Crystal	Space group	System	Method	Remark	Result
ScSb3Se6	No. 8	-	r²SCAN+D3(BJ)-ATM	-	theoretical largest eigenvalue gap in the neighborhood of the Fermi level 0.603 eV; theoretical HOMO-LUMO gap 0.603 eV
Hf3Ta3Ir10	P2/m	-	BEEF-vdW	doubtful: it includes the strain energy of another functional's geometry	energy of mixing ΔE_mix (reference states: Hf3Ir5 and Ta3Ir5, both in space group Pbam) 6.107 meV per atom
Y2RhPd	No. 225	(110) facet, 4.8 Å film	mBEEF	doubtful	density of states within about 0.2 eV of the Fermi energy 0.542 states/eV per atom
InAl3P2Sb2	P3m1	-	DFT-HSE06	-	lattice parameter a 4.179 Å; c 13.78 Å; calculated density 3.993 g/cc; average nearest-neighbour interatomic distance 2.517 Å; shortest nearest-neighbor distance 2.372 Å